formula  space group  functional  result
Pd2Cu2Sn  C2/m  PET-MAD-S 1.6 (machine-learned potential)  volume 14.8 Å³/atom
InAl3Sb3As  P1  PBEsol  hole mass (harmonic mean over directions) 0.139 m_e; energy of mixing from InAl3Sb4 and InAl3As4 in the Cm structure 17.07 meV/atom